Computed values

Na2LiTlCl6 (R3)
functional: hybrid DFT (HSE06)
calculated smallest direct band-gap energy E_g,dir: 3.87 eV
calculated fundamental gap including spin–orbit effects: 3.83 eV
calculated direct band gap with SOC: 3.85 eV

Sc(NO₃)₃·5H₂O (P1̄, triclinic)
functional: hybrid DFT (HSE06)
calculated smallest direct band-gap energy E_g,dir: 5.36 eV
calculated fundamental gap including spin–orbit effects: 5.36 eV

Li₄ZrF₈ (Pnma, orthorhombic)
functional: hybrid DFT (HSE06)
calculated smallest direct band-gap energy E_g,dir: 8.52 eV
calculated fundamental gap including spin–orbit effects: 8.51 eV

Li₄NiSeO₆ (C2, monoclinic)
functional: hybrid DFT (HSE06)
calculated smallest direct band-gap energy E_g,dir: 3.96 eV

Ag3Ge5P6 (I-43m)
functional: hybrid DFT (HSE06)
calculated smallest direct band-gap energy E_g,dir: 0.97 eV
calculated fundamental gap including spin–orbit effects: 0.93 eV
expt.: band gap 0.76 eV (single crystal, p-type)

Rb3K(CO3)2 (P-3m1)
functional: hybrid DFT (HSE06)
calculated smallest direct band-gap energy E_g,dir: 5.14 eV
calculated fundamental gap including spin–orbit effects: 5.14 eV

BaLaAgS₃ (Pnma, orthorhombic)
functional: r2SCAN+rVV10
calculated smallest direct band-gap energy E_g,dir: 2.14 eV

Al₂(SeO₃)₃·6H₂O (P6̄2c, hexagonal)
functional: r2SCAN+rVV10
calculated smallest direct band-gap energy E_g,dir: 5.33 eV

LiCa₂InO₄ (P2/m, monoclinic)
functional: DFT (r2SCAN)
calculated smallest direct band-gap energy E_g,dir: 3.40 eV

Rb3PuBr7 (Cm)
functional: hybrid DFT (HSE06)
calculated smallest direct band-gap energy E_g,dir: 1.77 eV

Na₃Ca₂USe₆ (C2/m, monoclinic)
functional: hybrid DFT (HSE06)
calculated smallest direct band-gap energy E_g,dir: 2.41 eV

C12H7LaN2O7 (Cc)
functional: hybrid DFT (HSE06)
calculated smallest direct band-gap energy E_g,dir: 3.07 eV
calculated fundamental gap including spin–orbit effects: 3.07 eV